First-principles data

| compound | space group | theory | isotropic shear modulus μ (Hill approximation) [GPa] | Hill Young's modulus E_H [GPa] | second-order elastic constant C11 [GPa] | second-order elastic constant C12 [GPa] | second-order elastic constant C13 [GPa] | second-order elastic constant C33 [GPa] |
|---|---|---|---|---|---|---|---|---|
| neptunium diselenide (NpSe2) | No. 129 | MACE-MPA-0 (machine-learned potential) | 32.37 | 84.61 | 116.3 | 55.04 | 46.69 | 128.2 |
| CoPd2Ni2 | No. 107 | PET-OMat-S (machine-learned potential) | 74.95 | 196.9 | 299.3 | 88.79 | 145.5 | 228.8 |